Calculated properties

With DFT (r2SCAN), we obtain for rhombohedral LiMgH3 (space group R3c, No. 161) a ρ of 1.22 g/cm³, an energy above the convex hull of competing phases of 9 meV/atom and a cohesive energy (E_coh) of 2.40 eV/atom.